Simulation summary

1. rock-salt CaO (space group Fm-3m), -1% biaxial strain in the (111) plane: HSE06+BSE binding energy Eb of the lowest-energy direct exciton 0.501 eV, RI at 589 nm (incl. excitons) 2.058 [observed: unstrained CaO (Fm-3m): refractive index = 1.837 (single crystal, at 589 nm, 298 K)]
2. BSeCl (space group Amm2, No. 38), uniaxial strain ∥ [010]: +1%: HSE06+BSE binding energy Eb of the lowest-energy direct exciton 1.031 eV, optical gap (lowest bright exciton) 1.911 eV
3. rhombohedral BaTiO3: HSE06+BSE binding energy Eb of the lowest-energy direct exciton 0.448 eV, optical gap (lowest bright exciton) 3.733 eV, RI at 589 nm (incl. excitons) 2.441 [observed: BaTiO3 (perovskite, P4mm): refractive index = 2.4]
4. MgSiO3 post-perovskite (space group Cmcm, No. 63), uniaxial strain ∥ [010]: +2%: HSE06+BSE binding energy Eb of the lowest-energy direct exciton 0.472 eV, optical gap (lowest bright exciton) 6.339 eV, RI at 589 nm (incl. excitons) 1.812 [observed: unstrained MgSiO3 (clinoenstatite): refractive index = 1.66 (at 589 nm, single listed index)]
5. La2Pd2O5 (space group P42/m, No. 84): HSE06+BSE (remark: doubtful) binding energy Eb of the lowest-energy direct exciton 0.781 eV, optical gap (lowest bright exciton) 2.618 eV
6. GeSiO4 (space group Cc, No. 9): HSE06+BSE binding energy Eb of the lowest-energy direct exciton 1.373 eV, RI at 589 nm (incl. excitons) 1.631
7. Ca3PbF8 (space group Pm-3m, No. 221): HSE06+BSE binding energy Eb of the lowest-energy direct exciton 1.441 eV, optical gap (lowest bright exciton) 5.643 eV, RI at 589 nm (incl. excitons) 1.683
8. CsNa2LaI6 (space group R3, No. 146): HSE06+BSE (remark: doubtful) binding energy Eb of the lowest-energy direct exciton 1.322 eV, optical gap (lowest bright exciton) 3.181 eV, RI at 589 nm (incl. excitons) 2.075
9. Ba3Sc4O9 (space group R-3m, No. 166): HSE06+BSE binding energy Eb of the lowest-energy direct exciton 0.550 eV, RI at 589 nm (incl. excitons) 2.170
10. Tl3SO4F (space group P-43m, No. 215): HSE06+BSE binding energy Eb of the lowest-energy direct exciton 0.659 eV, RI at 589 nm (incl. excitons) 2.148
11. CsRbLi2Cl4 (space group Amm2, No. 38): HSE06+BSE binding energy Eb of the lowest-energy direct exciton 1.068 eV, optical gap (lowest bright exciton) 5.449 eV, RI at 589 nm (incl. excitons) 1.734
12. SrO3 (space group Aea2), +4.5% shear strain between [100] and [010]: HSE06+BSE binding energy Eb of the lowest-energy direct exciton 2.544 eV
13. cubic perovskite CsCaCl3: HSE06+BSE binding energy Eb of the lowest-energy direct exciton 1.321 eV, optical gap (lowest bright exciton) 5.692 eV, RI at 589 nm (incl. excitons) 1.759 [observed: refractive index = 1.603 (at 589 nm)]
14. CaBi2HfO6 (space group R3, No. 146), -1.2% (0001) biaxial strain: G0W0+BSE binding energy Eb of the lowest-energy direct exciton 0.396 eV, optical gap (lowest bright exciton) 4.174 eV, RI at 589 nm (incl. excitons) 2.434
15. cubic double perovskite Sr2AlNbO6: HSE06+BSE binding energy Eb of the lowest-energy direct exciton 0.756 eV, RI at 589 nm (incl. excitons) 2.202
16. Sr2CN2F2 (space group P-3m1, No. 164): HSE06+BSE binding energy Eb of the lowest-energy direct exciton 1.333 eV, RI at 589 nm (incl. excitons) 1.677
17. LiI (space group P-3m1, No. 164): HSE06+BSE binding energy Eb of the lowest-energy direct exciton 0.631 eV, optical gap (lowest bright exciton) 4.588 eV, RI at 589 nm (incl. excitons) 2.009 [observed: LiI (Fm-3m): refractive index = 1.96 (at 470 nm, Eu-activated)]
18. H2AlBr5 (space group P1, No. 1): HSE06+BSE binding energy Eb of the lowest-energy direct exciton 1.385 eV, optical gap (lowest bright exciton) 4.482 eV, RI at 589 nm (incl. excitons) 1.858
19. MgCO3 (space group P321), +1% uniaxial strain along [0001]: G0W0+BSE binding energy Eb of the lowest-energy direct exciton 3.078 eV, optical gap (lowest bright exciton) 7.163 eV, RI at 589 nm (incl. excitons) 1.646 [observed: unstrained MgCO3 (trigonal): refractive index = 1.7 (at 589 nm, higher of two listed values)]
20. Li2ZnF4 (space group I4/mmm, No. 139): HSE06+BSE binding energy Eb of the lowest-energy direct exciton 2.023 eV, optical gap (lowest bright exciton) 6.288 eV, RI at 589 nm (incl. excitons) 1.488
21. RbLaS2 (space group R3m): HSE06+BSE (remark: doubtful) binding energy Eb of the lowest-energy direct exciton 0.622 eV, optical gap (lowest bright exciton) 3.223 eV, RI at 589 nm (incl. excitons) 2.395
22. coesite (SiO2) (space group C2/c): HSE06+BSE binding energy Eb of the lowest-energy direct exciton 1.016 eV, RI at 589 nm (incl. excitons) 1.646 [observed: refractive index = 1.59 (coesite, mean of principal indices); SiO2 (α-quartz, P3121): exciton binding energy = 0.6 eV (single crystal, approximate, absorption edge minus first exciton peak)]
23. Cs3ClBr2 (space group P-3m1, No. 164): HSE06+BSE binding energy Eb of the lowest-energy direct exciton 1.075 eV, optical gap (lowest bright exciton) 4.460 eV, RI at 589 nm (incl. excitons) 1.736
24. zinc-blende SrO (space group F-43m): HSE06+BSE binding energy Eb of the lowest-energy direct exciton 0.678 eV, optical gap (lowest bright exciton) 4.037 eV, RI at 589 nm (incl. excitons) 1.972 [observed: SrO (Fm-3m): refractive index = 1.87 (at 589.3 nm, 293 K)]